Simulation summary

r2SCAN ΔSCF on HSE06 geometries run on model structure 2 for the SiO₂-on-Si(001) system, Si atom (bonded to 3 O at 1.62 Å and 1 Si at 2.44 Å; 1.1 Å from the defect's centre; 2.3 Å into the amorphous SiO2 from the interface) at an O vacancy (charge 0; 1.4 Å into the amorphous SiO2 from the interface) in a stack (remark: atoms' shifts narrowly missed their lab check; one small model of the interface; the frozen core made Si's shifts 12% too large in test molecules) finished: Si 2p chemical shift relative to the same atom in the absence of the defect = -0.93 eV